Computed values

crystal; symmetry; system; method; remark; result
PbPdO2; Imma; neutral Pb vacancy, 32-atom cell, from the pure elements; hybrid DFT (HSE06); doubtful: it includes the strain energy of another functional's geometry; formation energy 4.23 eV
KH; Fm-3m; Rb substituting for K, 1 in 16; PET-OMAD-S (machine-learned potential); -; substitution energy 0.11 eV
Co2Sc2Si; Immm; (100) facet, 5.6 Å slab; HISS; doubtful: it includes the strain energy of another functional's geometry; surface energy 1.87 J/m²
Al3PtRu4Ti2; R3m; -; vdW-DF2; doubtful: it includes the strain energy of another functional's geometry; formation energy -0.79 eV per atom
Al3CoLa3Sn2; P-62m; (10-10) facet, 12.8 Å slab; HSE12s; doubtful: it includes the strain energy of another functional's geometry; surface energy 0.94 J/m²
Cs2F5MoO; I4mm; (100) facet, 12.9 Å slab; hybrid DFT (HSE06); -; theoretical band gap 3.10 eV
GeSb2Sc2Te7; P-3m1; neutral point defect O(i), 36-atom supercell, referenced to the pure elements; rVV10; -; formation energy -3.09 eV
Ge6NiY2; Amm2; (010) facet, 5.9 Å slab; DFT-PBEsol; -; work function 4.24 eV